Simulation summary

DFT (LDA) gives CCr<sub>2</sub>Ga [R3m] a density of states within about 0.2 eV of the Fermi energy of 0.740 states/eV per atom and an avg. Fermi velocity v<sub>F</sub> of 2.761 10⁵ m/s.
PBEsol+SOC predicts that PtSbSr [P6<sub>3</sub>/mmc] has a density of states within about 0.2 eV of the Fermi energy of 0.732 states/eV per atom.
HISS predicts that AlMoN<sub>2</sub>Ti<sub>2</sub> [Imm2] (at 4 GPa) has a density of states within about 0.2 eV of the Fermi energy of 0.356 states/eV per atom.
r2SCAN+rVV10 predicts that La2NiSn3 [Pmm2] has a density of states within about 0.2 eV of the Fermi energy of 0.455 states/eV per atom.
rev-vdW-DF2 gives TaSiSb [P4/nmm] a density of states within about 0.2 eV of the Fermi energy of 0.249 states/eV per atom.
optB88-vdW gives Nb<sub>3</sub>Ta [P2/m] a density of states within about 0.2 eV of the Fermi energy of 1.551 states/eV per atom and an avg. Fermi velocity v<sub>F</sub> of 3.982 10⁵ m/s.
DFT (r2SCAN) predicts that CuF<sub>6</sub>PdRb<sub>2</sub> [Fm-3m] (on the lattice of Rb2PdAgF6) (remark: doubtful: the cells may be in different spin or electronic states, so their differences needn't come from the stated change) has a density of states within about 0.2 eV of the Fermi energy of 0.292 states/eV per atom.
LAK gives Ag<sub>2</sub>IrY<sub>3</sub> [P-3m1] a density of states within about 0.2 eV of the Fermi energy of 0.681 states/eV per atom.